unsupported (001) nanosheet comprising 6 cationic layers of orthorhombic Pca21-ZrO2, c-axis polar slab, 1×2 periodicity, 2 × (OH⁻ on the positive, H⁺ on the negative face), 1 La_Zr and 1 F_O per 53 Å² cell, dopants in the top cation layer of the P− surface
functional: r2SCAN+rVV10
remark: this method missed its lab check; includes a rearrangement of a face with the dopants in the middle
E_seg(La) relative to mid-slab sites (negative if the segregated site is preferred): -1.674 eV per La